At the r2SCAN on r2SCAN+rVV10 geometries level, an N atom (in C6H17N3Zr; bonded to 2 C and Zr; accepting an H bond from O) of the adsorbed product of the step O-Zr(NMe2)3* + O → O-Zr(NMe2)2(NMeCH2)* + OH (earlier: Zr(NMe2)4 binds at O-H and loses NMe2 as HNMe2) on SiO₂(101) (α-cristobalite, single SiOH: 4.9 nm⁻²) (at a coverage of 0.61/nm²) (remark: the product may have lower forms) shows an initial-state Bader charge of N (no core hole) of -1.32 e, a QTAIM charge of N in the presence of the core hole, including the hole's charge of -1.22 e, a spin magnetic moment localised on the nitrogen site in the ground state (GS) of 0.16 μB, a local spin moment of N in the presence of the core hole of 0.09 μB and a Bader electrons gained by the adsorbate upon core-hole creation (overestimates the charge transfer) of 0.15.
According to r2SCAN on r2SCAN+rVV10 geometries, a surface N atom (bonded to H and Si, and to Si of the adsorbate; donating an H bond to N; 0.1 Å above the adsorbate-free surface's top heavy atom) beside the adsorbed product of the step N-SiH(NMe2)2* + H → N-Si(NMe2)2* + H2 (earlier: SiH(NMe2)3 binds at N-H and loses NMe2 as HNMe2) on β-Si₃N₄ (0001) with surface densities of 6.0 nm⁻² for NH₂ and 6.0 nm⁻² for NH (at a coverage of 0.67/nm²) (remark: the product may have lower forms) has an initial-state Bader charge of N (no core hole) of -2.00 e and a QTAIM charge of N in the presence of the core hole, including the hole's charge of -1.60 e.
At the DFT (r2SCAN) level, a beryllium–arsenic defect pair (Be_Ga–As_N) in GaN (gallium nitride) (charge state +1) shows an atoms-in-molecules (AIM) charge of one nitrogen atom 1.7 Å from the defect's center of -1.59 e, a 2-atom average of the N net atomic charge (Bader) at 2.2 Å from the defect center of -1.78 e, an atoms-in-molecules (AIM) charge of one gallium atom 2.9 Å from the defect's center of 1.45 e, an atoms-in-molecules (AIM) charge of one gallium atom 3.0 Å from the defect's center of 1.42 e, an atoms-in-molecules (AIM) charge of one gallium atom 3.1 Å from the defect's center of 1.44 e and an atoms-in-molecules (AIM) charge of one nitrogen atom 3.2 Å from the defect's center of -1.61 e.
According to r2SCAN on r2SCAN+rVV10 geometries, an N atom (in N2; bonded to N, and to Cu of the surface) of reacted N2O (split into N2 (on Cu) and O (on Cu)) on adsorbate-free Cu (100) facet (at a coverage of 0.99/nm²) (remark: other products may be lower) has an initial-state Bader charge of N (no core hole) of -0.35 e, a QTAIM charge of N in the presence of the core hole, including the hole's charge of -0.79 e and a Bader electrons gained by the adsorbate upon core-hole creation (overestimates the charge transfer) of 0.98.